Simulation summary

CdZn<sub>2</sub>Te<sub>3</sub> (Cc, monoclinic) ((001) plane strained biaxially by -0.75%) was studied in PBEsol, where its energy relative to the unstrained cell equals 0.988 meV/atom and its mean in-plane stress, positive in tension equals -0.713 GPa.
Within PBEsol, ZnInAlS4 (I-4) (+3% biaxial strain in the (100) plane, other dimensions held) is found to have an energy relative to the unstrained cell of 11.03 meV/atom and a mean in-plane stress, positive in tension of 2.519 GPa.
Ba<sub>4</sub>N<sub>2</sub>HBr (R-3m, rhombohedral) ((0001) plane strained biaxially by +1.5%) was studied in r2SCAN, where its energy relative to the unstrained cell equals 2.843 meV/atom and its mean in-plane stress, positive in tension equals 1.123 GPa.
Within r2SCAN+D4, K<sub>4</sub>InI<sub>3</sub>Br<sub>2</sub> (C2/m, monoclinic) (+3% strain applied along the [010] axis) is found to have an energy relative to the unstrained cell of 3.659 meV/atom and a uniaxial stress, positive in tension of 0.895 GPa.
Within PBEsol, Cs2SeCl4Br2 (I4/mmm) (-1.5% biaxial strain in the (001) plane) is found to have an energy relative to the unstrained cell of 0.909 meV/atom and a mean in-plane stress, positive in tension of -0.321 GPa.
GaBP<sub>2</sub> (P-4m2, tetragonal) ((110) plane strained biaxially by +2.4%) was studied in rSCAN, where its energy relative to the unstrained cell equals 12.46 meV/atom and its mean in-plane stress, positive in tension equals 5.285 GPa.
Mg<sub>6</sub>SO<sub>3</sub>Se<sub>2</sub> (P1, triclinic) (+3% biaxial strain in (100), no Poisson relaxation) was studied in r2SCAN+rVV10, where its energy relative to the unstrained cell equals 16.72 meV/atom and its mean in-plane stress, positive in tension equals 4.897 GPa.
Within r2SCAN, tantalum tetratelluride (P4/mcc, tetragonal) ([110]–[001] shear strain: +3.38%) is found to have an energy relative to the unstrained cell of 1.573 meV/atom and a shear stress of 0.496 GPa.
ordered HgSe<sub>0.75</sub>S<sub>0.25</sub> (Amm2, orthorhombic) (-4.5% strain applied along the [010] axis) was studied in AM05, where its energy relative to the unstrained cell equals 6.212 meV/atom and its uniaxial stress, positive in tension equals -1.506 GPa.
LiScPtSn (F-43m, cubic) ((001) plane strained biaxially by +2%) was studied in PBEsol, where its energy relative to the unstrained cell equals 6.037 meV/atom and its mean in-plane stress, positive in tension equals 2.920 GPa.
InGaPAs (P3m1, trigonal) (+1.6% biaxial strain in (10-10), no Poisson relaxation) was studied in PBEsol, where its energy relative to the unstrained cell equals 5.576 meV/atom and its mean in-plane stress, positive in tension equals 2.313 GPa.
ordered CdS<sub>0.25</sub>Se<sub>0.75</sub> (Pm, monoclinic) ((001) plane strained biaxially by -0.8%) was studied in revTPSS, where its energy relative to the unstrained cell equals 0.829 meV/atom and its mean in-plane stress, positive in tension equals -0.502 GPa.
SrPb5Te6 (C2/m) (+4.5% biaxial strain in the (010) plane) was studied in PET-MAD-S 1.6 (machine-learned potential), where its energy relative to the unstrained cell equals 28.65 meV/atom and its mean in-plane stress, positive in tension equals 2.685 GPa.
Within LDA, wurtzite ZnTe (P63mc) (+4.5% uniaxial strain along [0001], other dimensions held) is found to have an energy relative to the unstrained cell of 16.50 meV/atom and a uniaxial stress, positive in tension of 4.533 GPa.
Within PBEsol, potassium orthovanadate (I-42m, tetragonal) ((001) plane strained biaxially by +1%) is found to have an energy relative to the unstrained cell of 0.398 meV/atom and a mean in-plane stress, positive in tension of 0.314 GPa.
beta-Si3N4 (P63/m) (-1% uniaxial strain along [0001]) was studied in PET-OMat-S (machine-learned potential), where its energy relative to the unstrained cell equals 1.572 meV/atom and its uniaxial stress, positive in tension equals -4.798 GPa.